First-principles data

ZnO (P3m1) by CAM-B3LYP → calculated widest DOS gap near the Fermi level E_F 5.590 eV, calculated energy gap between occupied and unoccupied states 5.590 eV; vs observed: ZnO (wurtzite, P63mc): band gap = 3.37 eV
ZrGe5N8 (I-4) by B3LYP → calculated widest DOS gap near the Fermi level E_F 3.128 eV, calculated energy gap between occupied and unoccupied states 3.128 eV